Calculated properties

We ran DFT (PBEsol) on Hf2BO [No. 166] (on the lattice of Hf2CO) and found that its mean nearest-neighbour distance is 2.279 angstrom and its average distance from the B site to its 6 nearest neighbors is 2.267 angstrom.
We ran DFT (PBEsol) on cadmium chloride [No. 58] (on the lattice of CaCl2) and found that its mean nearest-neighbour distance is 2.671 angstrom and its average distance from the Cd site to its 6 nearest neighbors is 2.701 angstrom.